First-principles data

CaHf3N4 (space group No. 194) was studied in MS-B86bl, where its density of states within about 0.4 eV of the Fermi energy equals 0.235 states/eV per atom.
TaCoSi (space group Pnma) was studied in r2SCAN+SOC, where its density of states within about 0.4 eV of the Fermi energy equals 0.395 states/eV per atom.
Ta substituting for Hf in HfMn2Ga5 (space group C2/m) (1 in 4) was studied in r2SCAN+rVV10, where its density of states within about 0.4 eV of the Fermi energy equals 0.353 states/eV per atom, its spin polarisation near the Fermi level equals -11.14 %, its total spin magnetic moment of the cell equals 24.03 μB and its largest atomic spin magnetic moment equals 3.268 μB.
A neutral interstitial C atom (C_i) in AgPdY2 (space group No. 123) (calculated in a cell of 32 atoms) was studied in N12, where its density of states within about 0.4 eV of the Fermi energy equals 0.709 states/eV per atom.
Within PBEsol, a neutral Al-on-Fe antisite (13-fold site) in Fe6Al2B (space group P-62m) (27-atom cell) is found to have a density of states within about 0.4 eV of the Fermi energy of 0.718 states/eV per atom, a spin polarisation near the Fermi level of -28.88 %, a total spin magnetic moment of the cell of 32.69 μB and a largest atomic spin magnetic moment of 2.237 μB.
Zn substituting for Mo (site 1 of 2) in MoN (space group P31c) (1 in 24) was studied in MS1, where its density of states within about 0.4 eV of the Fermi energy equals 0.367 states/eV per atom.
A neutral missing Mn atom (v_Mn) (next to 4 Fe and 4 Mn) in FeMn2Si (space group No. 139) (calculated in a cell of 32 atoms) was studied in r²SCAN, where its density of states within about 0.4 eV of the Fermi energy equals 0.748 states/eV per atom, its spin polarisation near the Fermi level equals -14.76 %, its total spin magnetic moment of the cell equals 59.58 μB and its largest atomic spin magnetic moment equals 3.352 μB.
An Ir substitutional on Pd (Ir_Pd) in kotulskite (palladium monotelluride) (substitution level 1/16) was studied in r2SCAN+SOC, where its density of states within about 0.4 eV of the Fermi energy equals 0.509 states/eV per atom.
Within PBEsol, a neutral missing Pd atom (v_Pd) in AuPd2Sn (space group No. 123) (calculated in a cell of 32 atoms) is found to have a density of states within about 0.4 eV of the Fermi energy of 0.487 states/eV per atom.
A neutral Ga vacancy in La5GaAl2 (space group I4/mcm) (32-atom cell) was studied in vdW-DF2, where its density of states within about 0.4 eV of the Fermi energy equals 1.105 states/eV per atom.
Within HSE06, a Zr substitutional on Ca (Zr_Ca) (site 2 of 3) in Ca5Mg4Sr (space group No. 123) (substitution level 1/20) is found to have a density of states within about 0.4 eV of the Fermi energy of 0.764 states/eV per atom.
A neutral missing Ga atom (v_Ga) in AuCa2Ga (space group No. 123) (calculated in a cell of 32 atoms) was studied in r²SCAN, where its density of states within about 0.4 eV of the Fermi energy equals 0.554 states/eV per atom.
Neutral N on the Cr site (N_Cr) in Cr2NRh (space group No. 187) (calculated in a cell of 36 atoms) was studied in PBEsol, where its density of states within about 0.4 eV of the Fermi energy equals 0.866 states/eV per atom.
An Al substitutional on Fe (Al_Fe) (next to 8 Fe) in Co2Fe6NiPt (space group No. 99) (16.7% Al-doped) was studied in PBEsol, where its density of states within about 0.4 eV of the Fermi energy equals 0.856 states/eV per atom, its spin polarisation near the Fermi level equals -46.71 %, its total spin magnetic moment of the cell equals 16.55 μB and its largest atomic spin magnetic moment equals 2.834 μB.
Neutral Cu on the Pt site (Cu_Pt) (site 1 of 4) in CuPt9Zn2 (space group No. 123) (calculated in a cell of 48 atoms) was studied in r2SCAN+SOC, where its density of states within about 0.4 eV of the Fermi energy equals 0.744 states/eV per atom.
A neutral missing Au atom (v_Au) (next to 6 Ag and 6 Au) in AgAu2 (space group No. 141) (calculated in a cell of 24 atoms) was studied in SOGGA, where its density of states within about 0.4 eV of the Fermi energy equals 0.325 states/eV per atom.
Within HSE06, WIr2Al8 (space group Immm) is found to have a density of states within about 0.4 eV of the Fermi energy of 0.201 states/eV per atom.
Within r2SCAN+SOC, a neutral missing Y atom (v_Y) in ScSe2Y (space group No. 160) (calculated in a cell of 28 atoms) is found to have a density of states within about 0.4 eV of the Fermi energy of 0.407 states/eV per atom.
A neutral missing P atom (v_P) (next to 4 Mn) in La2Mn3P4Rh (space group No. 115) (calculated in a cell of 30 atoms) was studied in HSE06, where its density of states within about 0.4 eV of the Fermi energy equals 0.356 states/eV per atom, its spin polarisation near the Fermi level equals -11.15 %, its total spin magnetic moment of the cell equals 36.4 μB and its largest atomic spin magnetic moment equals 3.964 μB.
AlGa5Y (space group No. 123) was studied in r2SCAN+SOC, where its density of states within about 0.4 eV of the Fermi energy equals 0.356 states/eV per atom.
Within BEEF-vdW, CrMo2N4W (space group No. 187) is found to have a density of states within about 0.4 eV of the Fermi energy of 0.564 states/eV per atom.
Within PBEsol, TiNb2Ru4Al (space group R-3m) is found to have a density of states within about 0.4 eV of the Fermi energy of 0.543 states/eV per atom.
Y3CuAl3 (space group P-1) was studied in LDA, where its density of states within about 0.4 eV of the Fermi energy equals 0.886 states/eV per atom.
Within LDA, a neutral missing S atom (v_S) (site 1 of 3) in S3SeSnTa (space group No. 156) (calculated in a cell of 24 atoms) is found to have a density of states within about 0.4 eV of the Fermi energy of 0.274 states/eV per atom.
Al3IrNiPdZr3 (space group No. 174) was studied in WC, where its density of states within about 0.4 eV of the Fermi energy equals 0.485 states/eV per atom.
AlPdPt6 (space group No. 123) was studied in WC, where its density of states within about 0.4 eV of the Fermi energy equals 0.939 states/eV per atom.
Within optB86b-vdW, a Cd substitutional on Au (Cd_Au) in AuNb6Rh (space group No. 200) (substitution level 1/4) is found to have a density of states within about 0.4 eV of the Fermi energy of 1.006 states/eV per atom.
A neutral Ga vacancy in MnRh3Ga2 (space group P-3m1) (36-atom cell) was studied in optB88-vdW, where its density of states within about 0.4 eV of the Fermi energy equals 0.504 states/eV per atom, its spin polarisation near the Fermi level equals 41.71 %, its total spin magnetic moment of the cell equals 25.03 μB and its largest atomic spin magnetic moment equals 3.474 μB.
Within r2SCAN+D3(BJ), NbPt12Ta3 (space group No. 42) is found to have a density of states within about 0.4 eV of the Fermi energy of 0.513 states/eV per atom.
Ba4Bi5Pb2 (space group No. 10) was studied in LDA, where its density of states within about 0.4 eV of the Fermi energy equals 0.476 states/eV per atom.
Within PBEsol, Fe5CoPt4 (space group Pmmm) is found to have a density of states within about 0.4 eV of the Fermi energy of 0.927 states/eV per atom, a spin polarisation near the Fermi level of -30.01 % and a largest atomic spin magnetic moment of 2.888 μB.
AsCa2NZn (space group No. 123) was studied in HSE06, where its density of states within about 0.4 eV of the Fermi energy equals 0.054 states/eV per atom.